single Mg adatom on Si(111) with one CH3 on each top Si atom, unreacted with the surface by rev-vdW-DF2 (remark: the same calculation in r2SCAN+rVV10 missed its lab check) → Eb = E_slab + E_atom − E_slab+atom 0.12 eV
single Bi atom adsorbed on Rh(111), unreacted with the surface by PBEsol (remark: the same calculation in r2SCAN+rVV10 missed its lab check) → Eb = E_slab + E_atom − E_slab+atom 4.65 eV
single Mn atom adsorbed on Ir(111), unreacted with the surface by RPBE (remark: the same calculation in r2SCAN+rVV10 missed its lab check) → Eb = E_slab + E_atom − E_slab+atom 3.29 eV